Formula & Symmetry & Case & Method & Remark & ²⁹Si Fermi contact term [MHz] & ²⁹Si anisotropic HFCC A$_{aniso}$ (A∥ = A$_{iso}$ + 2A_aniso) [MHz] \\
\hline
4H-SiC & P6$_3$mc & substitutional tantalum impurity at the silicon site, 4H polytype, charge -1, spin 1, on the quasi-cubic site of Si, about C3v symmetry, nucleus: Si with 4 C at 1.84 to 1.92 Å, 2.89 Å from the atom with the most spin, mean of 3 alike & PBEsol on HSE06 geometries & the isotropic part lacks core polarization & -28.4 & -0.09 \\
zircon-type HfSiO$_4$ & - & lanthanum-yttrium pair (La$_{Hf}$–Y$_{Hf}$), charge 0, spin 1, about C1 symmetry, nucleus: Si with 4 O at 1.60 to 1.62 Å, 6.25 Å from the atom with the most spin & PBEsol on HSE06 geometries & the defect's images may have set the spin's place; the isotropic part lacks core polarization & 9.61 & -0.03 \\